Simulation summary

PBEsol predicts that NiRh3Al6 [Amm2] (remark: doubtful: the cell and its end members may not have kept one structure) has an energy relative to the composition-weighted average of Ni2Al3 and Rh2Al3 in their I4/mmm forms of 6.032 meV per atom.